Simulation summary

When a fluorine interstitial neighboring a fluorine interstitial in Si (most favourable atomic arrangement for each defect charge) is calculated with HSE06 hybrid DFT, the Ω_rel at q = 0 is 14.6 Å³, the biaxial strain coefficient of the defect formation energy ((001) plane, tensile positive), lowest value over all orientations, charge state 0 is -238 meV/%, the maximum dE_f/dε over defect orientations for biaxial tensile strain in the (001) plane, charge state 0 is -49 meV/%, the dE_f/dε for uniaxial stress ∥ [110] (ε > 0 in tension, q = 0, min. over orientations) is -226 meV/% and the dE_f/dε for uniaxial stress ∥ [110] (ε > 0 in tension, q = 0, max. over orientations) is 3 meV/%.
When manganese on the silicon site in 4H-SiC (most favourable atomic arrangement for each defect charge) is calculated with HSE06 hybrid DFT (remark: not checked against measurements), the Ω_rel at q = 0 is 3.2 Å³, the slope of the defect formation energy versus biaxial strain in the (001) plane (tensile positive) for charge state 0 is -17 meV/% and the formation energy change per unit tensile strain under [100] uniaxial stress, defect charge 0 is -7 meV/%.
We ran r2SCAN meta-GGA on hydrogen hopping between interstitial positions in W2C [P-31m] (at the top of the highest barrier on the 3D diffusion pathway, 4 W and 3 C neighboring H) (remark: rough, from a coarse k-mesh) and found that its V_rel is 2.4 Å³.
We ran HSE06 hybrid DFT on P on Si's site next to a vacancy of Si in HfSiO4 [I41/amd] (in its lowest form at each charge) (remark: not checked against measurements) and found that its Ω_rel at q = 0 is 2.1 Å³.
When cobalt on the zirconium site in baddeleyite (ZrO2) (most favourable atomic arrangement for each defect charge) is calculated with HSE06 hybrid DFT (remark: not checked against measurements), the trace of the relaxation volume tensor for q = -2, EF at the VBM is 0.9 Å³ and the defect relaxation volume in charge state -2 at EF = E_CBM is 2.1 Å³.
When nitrogen on the oxygen site neighboring fluorine on the oxygen site in o-HfO2 [Pca21] (most favourable atomic arrangement for each defect charge) is calculated with HSE06 hybrid DFT (remark: not checked against measurements), the Ω_rel at q = 0 is 2.3 Å³, the slope of the defect formation energy versus biaxial strain in the (001) plane (tensile positive) for charge state 0 is -25 meV/% and the formation energy change per unit tensile strain under [100] uniaxial stress, defect charge 0 is 1 meV/%.
We ran DFT (PBEsol) on interstitial Co in alpha-Al2O3 [R-3c] (in the lowest form on its migration path) (remark: not checked against measurements) and found that its trace of the relaxation volume tensor for q = +1, EF at the VBM is 10.0 Å³ and its defect relaxation volume in charge state +1 at EF = E_CBM is 18.2 Å³.
When oxygen on the arsenic site in AlAs (most favourable atomic arrangement for each defect charge) is calculated with DD-r²SCAN (remark: not checked against measurements), the trace of the relaxation volume tensor for q = +1, EF at the VBM is -19.7 Å³, the defect relaxation volume in charge state +1 at EF = E_CBM is -22.6 Å³, the sensitivity of the defect formation energy to biaxial tensile strain in the (001) plane, charge state +1, electron chemical potential at the VBM is 100 meV/%, the strain derivative of the defect formation energy for uniaxial stress along [110] (tensile strain positive), charge state +1, EF at the VBM, minimum over defect orientations is 5 meV/% and the strain coefficient of the formation energy (tension positive) for uniaxial loading along [110] with free lateral relaxation, most positive over orientations, charge +1, Fermi level at EV is 94 meV/%.
When a boron interstitial in Ti [P63/mmc] (most favorable position, B 6-fold coordinated by Ti) is calculated with r2SCAN meta-GGA (remark: rough, from a coarse k-mesh), the V_rel is 11.0 Å³.
When a fluorine interstitial in Mo (at the energy minimum of the migration path) is calculated with DFT (PBEsol) (remark: this method missed its lab check), the V_rel is 11.3 Å³.
When cobalt on the hafnium site in HfZrO4 [Pc] (ordered alloy, lowest-energy configuration for each charge state) is calculated with DD-r²SCAN (remark: not checked against measurements), the trace of the relaxation volume tensor for q = -3, EF at the VBM is 6.3 Å³ and the defect relaxation volume in charge state -3 at EF = E_CBM is -0.2 Å³.
When C on Ge's site next to interstitial F in diamond-cubic Ge [Fd-3m] (in its lowest form at each charge) is calculated with r2SCAN meta-GGA, the trace of the relaxation volume tensor for q = -1, EF at the VBM is -19.2 Å³, the defect relaxation volume in charge state -1 at EF = E_CBM is -26.7 Å³, the (dE_f/dε_∥)_min over orientations, (001) biaxial strain, tension positive, q = -1, EF = E_VBM is 102 meV/%, the (dE_f/dε_∥)_max over orientations, (001) biaxial strain, tension positive, q = -1, EF = E_VBM is 117 meV/%, the strain derivative of the defect formation energy for uniaxial stress along [110] (tensile strain positive), charge state -1, EF at the VBM, minimum over defect orientations is 48 meV/% and the strain coefficient of the formation energy (tension positive) for uniaxial loading along [110] with free lateral relaxation, most positive over orientations, charge -1, Fermi level at EV is 58 meV/%.
When carbon on the oxygen site in MgO (most favourable atomic arrangement for each defect charge) is calculated with r2SCAN meta-GGA (remark: not checked against measurements), the trace of the relaxation volume tensor for q = -1, EF at the VBM is 9.6 Å³ and the defect relaxation volume in charge state -1 at EF = E_CBM is -0.2 Å³.
We ran r²SCAN (VASP) on Zn on Ru's site at the intrinsic stacking fault on (111) in Ru [Fm-3m] and found that its relaxation volume far from the fault is 0.8 Å³.
When an oxygen self-interstitial neighboring silicon on the gallium site in InGaZnO4 [P2/m] (cation-ordered cell, minimum-energy defect configuration for every charge state) is calculated with DD-r²SCAN (remark: the pair may not be bound; not checked against measurements), the trace of the relaxation volume tensor for q = +2, EF at the VBM is 10.3 Å³ and the defect relaxation volume in charge state +2 at EF = E_CBM is 17.6 Å³.
We ran DD-r²SCAN on Mo on Ge's site in rutile GeO2 [P42/mnm] (in its lowest form at each charge) (remark: not checked against measurements) and found that its Ω_rel at q = 0 is 6.7 Å³.
We ran r2SCAN meta-GGA on interstitial K in hexagonal La2O3 [P-3m1] (in the lowest form on its migration path) (remark: not checked against measurements) and found that its trace of the relaxation volume tensor for q = +1, EF at the VBM is 13.4 Å³ and its defect relaxation volume in charge state +1 at EF = E_CBM is 13.7 Å³.
We ran DFT (PBEsol) on interstitial H in zinc-blende InP [F-43m] (in the lowest form on its migration path) (remark: the same calculation in r2SCAN missed its lab check) and found that its trace of the relaxation volume tensor for q = +1, EF at the VBM is 14.3 Å³ and its defect relaxation volume in charge state +1 at EF = E_CBM is 27.1 Å³.
When oxygen on the fluorine site in CaF2 [Fm-3m] (most favourable atomic arrangement for each defect charge) is calculated with HSE06 hybrid DFT (remark: a doubtful state; not checked against measurements), the trace of the relaxation volume tensor for q = +1, EF at the VBM is 7.8 Å³, the defect relaxation volume in charge state +1 at EF = E_CBM is 19.9 Å³, the (dE_f/dε_∥)_min over orientations, (001) biaxial strain, tension positive, q = +1, EF = E_VBM is -108 meV/%, the (dE_f/dε_∥)_max over orientations, (001) biaxial strain, tension positive, q = +1, EF = E_VBM is -36 meV/%, the strain derivative of the defect formation energy for uniaxial stress along [110] (tensile strain positive), charge state +1, EF at the VBM, minimum over defect orientations is -49 meV/% and the strain coefficient of the formation energy (tension positive) for uniaxial loading along [110] with free lateral relaxation, most positive over orientations, charge +1, Fermi level at EV is -6 meV/%.
We ran r2SCAN meta-GGA on C bound to the Ni vacancy in Ni2Si [Pnma] (lowest-energy Ni site, C coordinated by 3 Ni and 3 Si) (remark: rough, from a coarse k-mesh) and found that its V_rel is -0.2 Å³.
We ran r2SCAN meta-GGA on a nickel-site vacancy in Ni3Si [Pm-3m] and found that its ΔV_rel, 128-site supercell is -3.3 Å³.
When Al on In's site at the intrinsic stacking fault on (111) in InAs [F-43m] (charge 0) is calculated with r²SCAN (VASP), the relaxation volume far from the fault is -14.0 Å³.
We ran r2SCAN meta-GGA on indium on the aluminum site in CuAl2 [I4/mcm] and found that its ΔV_rel, 192-site supercell is 8.2 Å³, its shortest defect–Cu distance is 2.65 Å, its off-center displacement of the In defect atom is 0.11 Å and its net atomic charge of the In defect atom from Bader analysis is -0.09 e.
When Al on In's site in bixbyite In2O3 [Ia-3] (in its lowest form at each charge) is calculated with r2SCAN meta-GGA (remark: not checked against measurements), the trace of the relaxation volume tensor for q = +1, EF at the VBM is -10.1 Å³ and the defect relaxation volume in charge state +1 at EF = E_CBM is -4.7 Å³.